DFT results

## non-crystalline Ga-Zn oxide of metal composition Ga:Zn = 1:2, Ga atom (neighbours O at 1.81, 1.85, 1.86 and 1.91 Å; nearest metal Zn at 2.77 Å; 4.57 Å from the defect) at an O vacancy holding one H (charge 0; as H on metal; the missing O was bonded to 2 Ga and 1 Zn; nearest metals Ga at 1.7 Å, Ga at 2.0 Å, Zn at 2.1 Å, Zn at 2.5 Å and Zn at 3.4 Å)
r²SCAN results
remark: not checked against measurements; a learned potential made the glass; this method's Ga and In couplings were 30 to 70% too small in two measured radicals; the isotropic part lacks core polarization; this form is never the stable one in HSE06
isotropic hyperfine coupling a_iso of gallium-69: 55.4 MHz
smallest-magnitude principal value of the ⁶⁹Ga hyperfine tensor: 53.3 MHz
intermediate-magnitude principal component of the gallium-69 hyperfine interaction: 53.8 MHz
gallium-69 principal hyperfine parameter A of largest magnitude: 59.1 MHz

## amorphous mixed oxide of indium, gallium and zinc in the atomic proportions 2:3:1, Ga atom (neighbours O at 1.92, 1.93 and 2.04 Å; H at 1.54 Å; nearest metal Ga at 3.15 Å; 1.54 Å from the defect) at an O vacancy with one H 2.3 Å away (charge 0; as H on metal; the missing O was bonded to 2 Ga and 1 Zn; the metals nearest to the vacant site are Ga at 1.6 Å, Zn at 2.6 Å, Ga at 2.9 Å, Zn at 3.4 Å and Ga at 3.4 Å)
r²SCAN results
remark: not checked against measurements; a learned potential made the glass; this method's Ga and In couplings were 30 to 70% too small in two measured radicals; the isotropic part lacks core polarization; this form is never the stable one in HSE06
isotropic hyperfine coupling a_iso of gallium-69: 125 MHz
smallest-magnitude principal value of the ⁶⁹Ga hyperfine tensor: 119 MHz
intermediate-magnitude principal component of the gallium-69 hyperfine interaction: 120 MHz
gallium-69 principal hyperfine parameter A of largest magnitude: 136 MHz

## amorphous mixed oxide of indium, gallium and zinc in the atomic proportions 3:1:2, Ga atom (neighbours O at 1.85, 1.94, 1.97, 1.99 and 2.04 Å; nearest metal Ga at 2.84 Å; 4.25 Å from the defect) at an O vacancy with one H 3.6 Å away (charge 0; as H on metal; the missing O was bonded to 3 In and 1 Ga; the metals nearest to the vacant site are Zn at 1.7 Å, Ga at 1.8 Å, In at 2.5 Å, Zn at 2.9 Å and Zn at 3.5 Å)
HSE06 on r2SCAN geometries results
remark: not checked against measurements; a learned potential made the glass; this method's Ga and In couplings were 30 to 70% too small in two measured radicals; the isotropic part lacks core polarization; this form is never the stable one in HSE06
isotropic hyperfine coupling a_iso of gallium-69: 45.7 MHz
smallest-magnitude principal value of the ⁶⁹Ga hyperfine tensor: 43.9 MHz
intermediate-magnitude principal component of the gallium-69 hyperfine interaction: 44.3 MHz
gallium-69 principal hyperfine parameter A of largest magnitude: 49.0 MHz

## amorphous mixed oxide of indium, gallium and zinc in the atomic proportions 1:4:1, Ga atom (neighbours O at 1.85, 1.86, 1.92 and 2.00 Å; nearest metal In at 3.15 Å; 2.06 Å from the defect) at an O vacancy (charge +1; the missing O was bonded to 3 Ga; nearest metals Ga at 1.8 Å, Ga at 2.1 Å, Ga at 3.0 Å, Zn at 3.1 Å and Ga at 3.5 Å)
LAK on r2SCAN geometries results
remark: not checked against measurements; a learned potential made the glass; the isotropic part lacks core polarization; this form is never the stable one in HSE06
isotropic hyperfine coupling a_iso of gallium-69: 192 MHz
smallest-magnitude principal value of the ⁶⁹Ga hyperfine tensor: 180 MHz
intermediate-magnitude principal component of the gallium-69 hyperfine interaction: 183 MHz
gallium-69 principal hyperfine parameter A of largest magnitude: 214 MHz

## low-density a-InGaZnO₄ model with ρ = 5.24 g·cm⁻³, Ga atom (neighbours O at 1.80 and 1.83 Å; H at 1.90 Å; nearest metal Zn at 2.83 Å; 1.9 Å from the defect) with the most spin in its sphere at an O vacancy holding one H (charge 0; as H on metal; the missing O was bonded to 2 Ga and 1 Zn; nearest metals Ga at 2.1 Å, Ga at 2.5 Å, Zn at 2.7 Å, Ga at 3.4 Å and In at 3.4 Å)
r²SCAN results
remark: not checked against measurements; a learned potential made the glass; this method's Ga and In couplings were 30 to 70% too small in two measured radicals; the isotropic part lacks core polarization; this form is never the stable one in HSE06
isotropic hyperfine coupling a_iso of gallium-69: 3346 MHz
smallest-magnitude principal value of the ⁶⁹Ga hyperfine tensor: 3269 MHz
intermediate-magnitude principal component of the gallium-69 hyperfine interaction: 3271 MHz
gallium-69 principal hyperfine parameter A of largest magnitude: 3497 MHz